DFT results

AlGa3N4 [I-42m, tetragonal] was studied in HSE06, where its net magnetization equals 0.0 μ_B/atom.
1T-CoSe2 was studied in r2SCAN+rVV10, where its net magnetization equals 0.0 μ_B/atom.
Within r2SCAN+U, Cu3(AsO4)2 [P-1] is found to have a net magnetization of 0.0 μ_B/atom.
Ag3BaP [P3, trigonal] was studied in r2SCAN, where its net magnetization equals 0.0 μ_B/atom.
GaN5Na2Nb2 [P3m1, trigonal] was studied in r2SCAN, where its net magnetization equals 0.0 μ_B/atom.
Cu2Hf2O5 [P-1, triclinic] was studied in r2SCAN, where its net magnetization equals 0.0 μ_B/atom.
GeS [R-3m, rhombohedral] was studied in r2SCAN+rVV10, where its net magnetization equals 0.0 μ_B/atom.
Within r2SCAN+rVV10, Nb2S4V [P-31m, trigonal] (remark: the magnetic order is undecided) is found to have a net magnetization of 0.1 μ_B/atom.